Simulation summary

According to HSE06, an In atom occupying a Cd lattice site in Cd₂ZnTe₃ (Cc) (crystallographic site 4a located at 0.0, 0.25, 0.5) (remark: further charges may be stable) has a donor level (+/0) above Ev of 1.75 eV and a donor level (+/0) below Ec of 0.01 eV.
Experiment gives ZnS (phase not stated) a defect level above the valence band of 1.2 eV (for Cu, acceptor, approximate) and a defect level above the valence band of 1250 meV (for Cu, acceptor). According to HSE06, a Cu atom occupying a Zn lattice site in 4H-zinc(II) sulfide (P6₃mc) (Wyck. 2b, frac. coords. 1/3 2/3 0.25) has an acceptor level (0/-) above Ev of 1.03 eV and an acceptor level (0/-) below Ec of 2.37 eV.